* Fe2ZnAl (space group I-4m2), (100) surface, 3.6 Å film: HSE06 computed Eg 0.00 eV